Simulation summary

monoclinic ScSbN (C2/m, #12), treated as non-magnetic; r2SCAN+rVV10; calculated band gap: 0.0 eV